According to DFT (r2SCAN), Y2Ni12As7 (space group P-6) has a density of 8.20 g/cm³, a decomposition energy (negative if stable) of -6 meV atom⁻¹, an atomization energy per atom of 4.56 eV/atom and a density of states at the Fermi level of 0.51 per eV per atom. At the DFT (r2SCAN) level, Mg16Co15PtGe16 (space group I-42m, No. 121) shows a magnetic moment of 0.00 Bohr magnetons per atom. At the an estimate of Ce³⁺'s light (r2SCAN+U ΔSCF and a learned potential's force constants) level, La2B4O9 (space group P-1, No. 2) shows an estimated ΔE_Stokes(Ce³⁺) of 0.58 eV and an estimated bandwidth of each component of the Ce³⁺ emission doublet at room temperature of 309 meV. According to DFT (r2SCAN), V4Zn5 (space group I4/mmm, No. 139) has a Wulff shape elongation of 1.08, a degree of flatness of the equilibrium particle shape of 1, a relative area of the most exposed facet family in the Wulff construction of 30 %, an average surface energy of the equilibrium crystal shape of 1.798 J/m², a formation energy of a 5 nm nanoparticle of 0.110 eV/atom and a sphericity of the Wulff shape of 0.95.